DFT results

## the reaction Ta(CH3)3Cl2(g) + 5 AlI3(g) → Ta(s) + 3 Al(CH3)I2(g) + 2 AlClI2(g) + 5/2 I2(g)
optB88-vdW//rev-vdW-DF2 results
remark: this method missed its lab check, putting depositions too far uphill
reaction energy without zero-point or thermal corrections: 3.40 eV
reaction free energy ΔG(T = 200 °C, p<sub>i</sub> = 1 bar for each gas): 2.25 eV
reaction free energy ΔG(T = 300 °C, p<sub>i</sub> = 1 bar for each gas): 2.02 eV
reaction free energy ΔG(T = 400 °C, p<sub>i</sub> = 1 bar for each gas): 1.79 eV

## reaction Ti(CH3)Cl3(g) + Al(CH3)3(g) → TiAl(s) + 1/2 C2H6(g) + 3 CH3Cl(g)
rev-vdW-DF2 results
remark: this method missed its lab check, putting depositions too far uphill
reaction energy without zero-point or thermal corrections: 2.99 eV
reaction free energy ΔG(T = 200 °C, p<sub>i</sub> = 1 bar for each gas): 2.61 eV
reaction free energy ΔG(T = 300 °C, p<sub>i</sub> = 1 bar for each gas): 2.51 eV
reaction free energy ΔG(T = 400 °C, p<sub>i</sub> = 1 bar for each gas): 2.42 eV

## reaction Ni(iPr-amd)2(g) + 2 SiH3N(CH3)2(g) → NiSi2(s) + 2 CH3CH(CH3)NC(CH3)NC(CH3)CH3(g) + 2 CH3NCH2(g) + 5 H2(g), iPr-amd: N,N'-diisopropylacetamidinate
optB88-vdW//rev-vdW-DF2 results
remark: this method missed its lab check, putting depositions too far uphill
reaction energy without zero-point or thermal corrections: 2.71 eV
reaction free energy ΔG(T = 200 °C, p<sub>i</sub> = 1 bar for each gas): -2.05 eV
reaction free energy ΔG(T = 300 °C, p<sub>i</sub> = 1 bar for each gas): -2.87 eV
reaction free energy ΔG(T = 400 °C, p<sub>i</sub> = 1 bar for each gas): -3.70 eV

## reaction MoBr4(g) + SiH4(g) → Mo(s) + SiBr4(g) + 2 H2(g)
RPBE//rev-vdW-DF2 results
remark: this method missed its lab check, putting depositions too far uphill
reaction energy without zero-point or thermal corrections: -1.59 eV
reaction free energy ΔG(T = 200 °C, p<sub>i</sub> = 1 bar for each gas): -1.92 eV
reaction free energy ΔG(T = 300 °C, p<sub>i</sub> = 1 bar for each gas): -1.98 eV
reaction free energy ΔG(T = 400 °C, p<sub>i</sub> = 1 bar for each gas): -2.04 eV

## the reaction RhF6(g) + (CH3)3CNH2(g) → Rh(s) + CH3CCH(g) + HCN(g) + 6 HF(g)
r²SCAN+rVV10//rev-vdW-DF2 results
remark: this method missed its lab check, putting depositions too far uphill
reaction energy without zero-point or thermal corrections: -1.34 eV
reaction free energy ΔG(T = 200 °C, p<sub>i</sub> = 1 bar for each gas): -6.02 eV
reaction free energy ΔG(T = 300 °C, p<sub>i</sub> = 1 bar for each gas): -6.91 eV
reaction free energy ΔG(T = 400 °C, p<sub>i</sub> = 1 bar for each gas): -7.80 eV

## reaction 2 RuH2(PF3)4(g) + 3 SiHCl3(g) + H2(g) → Ru2Si3(s) + 8 PF3(g) + 9 HCl(g)
RPBE//rev-vdW-DF2 results
remark: this method missed its lab check, putting depositions too far uphill
reaction energy without zero-point or thermal corrections: 6.76 eV
reaction free energy ΔG(T = 200 °C, p<sub>i</sub> = 1 bar for each gas): -1.54 eV
reaction free energy ΔG(T = 300 °C, p<sub>i</sub> = 1 bar for each gas): -3.14 eV
reaction free energy ΔG(T = 400 °C, p<sub>i</sub> = 1 bar for each gas): -4.71 eV

## the reaction Pt(CH3)3Cp(g) + 2 SiH3Cl(g) → PtSi(s) + CpH(g) + SiCl2(g) + 3/2 C2H4(g) + 4 H2(g)
RPBE//rev-vdW-DF2 results
remark: this method missed its lab check, putting depositions too far uphill
reaction energy without zero-point or thermal corrections: 0.05 eV
reaction free energy ΔG(T = 200 °C, p<sub>i</sub> = 1 bar for each gas): -2.98 eV
reaction free energy ΔG(T = 300 °C, p<sub>i</sub> = 1 bar for each gas): -3.52 eV
reaction free energy ΔG(T = 400 °C, p<sub>i</sub> = 1 bar for each gas): -4.06 eV

## net deposition reaction Ta(CH<sub>3</sub>O)<sub>5</sub> (g) + 3 Al(CH<sub>3</sub>)<sub>3</sub> (g) -> Al<sub>3</sub>Ta (s) + 5 CO (g) + 3 H<sub>2</sub> (g) + 9 CH<sub>4</sub> (g)
r²SCAN+rVV10//rev-vdW-DF2 results
remark: this method missed its lab check, putting depositions too far uphill
reaction energy without zero-point or thermal corrections: 4.94 eV
reaction free energy ΔG(T = 200 °C, p<sub>i</sub> = 1 bar for each gas): -3.24 eV
reaction free energy ΔG(T = 300 °C, p<sub>i</sub> = 1 bar for each gas): -4.72 eV
reaction free energy ΔG(T = 400 °C, p<sub>i</sub> = 1 bar for each gas): -6.17 eV

## reaction RuCp2(g) + 9 O2(g) → Ru(s) + 8 CO2(g) + 2 CO(g) + 5 H2(g)
r²SCAN+rVV10//rev-vdW-DF2 results
remark: this method missed its lab check, putting depositions too far uphill
reaction energy without zero-point or thermal corrections: -33.34 eV
reaction free energy ΔG(T = 200 °C, p<sub>i</sub> = 1 bar for each gas): -37.00 eV
reaction free energy ΔG(T = 300 °C, p<sub>i</sub> = 1 bar for each gas): -37.61 eV
reaction free energy ΔG(T = 400 °C, p<sub>i</sub> = 1 bar for each gas): -38.25 eV

## reaction TaCp(CO)4(g) + Si2H6(g) → TaSi2(s) + 5/2 C2H4(g) + 4 CO(g) + 1/2 H2(g)
rev-vdW-DF2 results
remark: this method missed its lab check, putting depositions too far uphill
reaction energy without zero-point or thermal corrections: 2.01 eV
reaction free energy ΔG(T = 200 °C, p<sub>i</sub> = 1 bar for each gas): -1.34 eV
reaction free energy ΔG(T = 300 °C, p<sub>i</sub> = 1 bar for each gas): -2.04 eV
reaction free energy ΔG(T = 400 °C, p<sub>i</sub> = 1 bar for each gas): -2.73 eV

## net ALD reaction TiBr<sub>4</sub>(g) + 2 SiH<sub>4</sub>(g) → TiSi<sub>2</sub>(s) + 4 HBr(g) + 2 H<sub>2</sub>(g)
RPBE//rev-vdW-DF2 results
remark: this method missed its lab check, putting depositions too far uphill
reaction energy without zero-point or thermal corrections: 3.19 eV
reaction free energy ΔG(T = 200 °C, p<sub>i</sub> = 1 bar for each gas): 1.41 eV
reaction free energy ΔG(T = 300 °C, p<sub>i</sub> = 1 bar for each gas): 1.07 eV
reaction free energy ΔG(T = 400 °C, p<sub>i</sub> = 1 bar for each gas): 0.72 eV

## reaction Co(acac)2(g) + Si2H6(g) → CoSi2(s) + 3 C2H2(g) + 4 CO(g) + 7 H2(g), acac: acetylacetonate
rev-vdW-DF2 results
remark: this method missed its lab check, putting depositions too far uphill
reaction energy without zero-point or thermal corrections: 11.23 eV
reaction free energy ΔG(T = 200 °C, p<sub>i</sub> = 1 bar for each gas): 1.80 eV
reaction free energy ΔG(T = 300 °C, p<sub>i</sub> = 1 bar for each gas): 0.15 eV
reaction free energy ΔG(T = 400 °C, p<sub>i</sub> = 1 bar for each gas): -1.51 eV

## reaction Ir(acac)3(g) + SiH2Cl2(g) → IrSi(s) + 3/2 CH3CHCH2(g) + 3 CH2CO(g) + 3/2 C2H4(g) + 3/2 CO2(g) + 2 HCl(g), acac: acetylacetonate
rev-vdW-DF2 results
remark: this method missed its lab check, putting depositions too far uphill
reaction energy without zero-point or thermal corrections: 5.12 eV
reaction free energy ΔG(T = 200 °C, p<sub>i</sub> = 1 bar for each gas): -1.36 eV
reaction free energy ΔG(T = 300 °C, p<sub>i</sub> = 1 bar for each gas): -2.58 eV
reaction free energy ΔG(T = 400 °C, p<sub>i</sub> = 1 bar for each gas): -3.78 eV

## reaction MoOCl4(g) + 6 SiHCl3(g) + H2(g) → MoSi2(s) + 4 SiCl4(g) + 6 HCl(g) + H2O(g)
rev-vdW-DF2 results
remark: this method missed its lab check, putting depositions too far uphill
reaction energy without zero-point or thermal corrections: 0.87 eV
reaction free energy ΔG(T = 200 °C, p<sub>i</sub> = 1 bar for each gas): -0.55 eV
reaction free energy ΔG(T = 300 °C, p<sub>i</sub> = 1 bar for each gas): -0.86 eV
reaction free energy ΔG(T = 400 °C, p<sub>i</sub> = 1 bar for each gas): -1.16 eV

## reaction 2 AlH3(N(CH3)3)(g) + Rh(CH2CHCH2)(CO)2(g) → RhAl(s) + AlH2(CH2CHCH2)(g) + 2 N(CH3)3(g) + 2 CO(g) + 2 H2(g)
rev-vdW-DF2 results
remark: this method missed its lab check, putting depositions too far uphill
reaction energy without zero-point or thermal corrections: -0.17 eV
reaction free energy ΔG(T = 200 °C, p<sub>i</sub> = 1 bar for each gas): -2.90 eV
reaction free energy ΔG(T = 300 °C, p<sub>i</sub> = 1 bar for each gas): -3.42 eV
reaction free energy ΔG(T = 400 °C, p<sub>i</sub> = 1 bar for each gas): -3.93 eV

## reaction Ru(acac)2(CO)2(g) + 4 [AlH(CH3)2]2(g) → RuAl6(s) + 2 Al(acac)(CH3)2(g) + 2 CO(g) + 4 H2(g) + 12 CH3(g), acac: acetylacetonate
r²SCAN+rVV10//rev-vdW-DF2 results
remark: this method missed its lab check, putting depositions too far uphill
reaction energy without zero-point or thermal corrections: 17.78 eV
reaction free energy ΔG(T = 200 °C, p<sub>i</sub> = 1 bar for each gas): 6.71 eV
reaction free energy ΔG(T = 300 °C, p<sub>i</sub> = 1 bar for each gas): 4.70 eV
reaction free energy ΔG(T = 400 °C, p<sub>i</sub> = 1 bar for each gas): 2.71 eV